First-principles data

Calculations on Pt6Rh2CoSc3 (C2/m, no. 12) with PBEsol yield a ΔE_mix vs. P4/mmm ScRhPt2 and P4/mmm ScCoPt2 of 5.118 meV atom⁻¹, a ν_VRH of 0.281, a speed of sound (longitudinal, polycrystalline) of 4.955 km/s, a S-wave velocity of the polycrystalline material of 2.736 km/s and a θD from the mean sound velocity of 368.7 K.

With HISS, we obtain for Pt6RhCo2Sc3 (C2/m, no. 12) (remark: doubtful) a ΔE_mix vs. P4/mmm ScRhPt2 and P4/mmm ScCoPt2 of -34.96 meV atom⁻¹.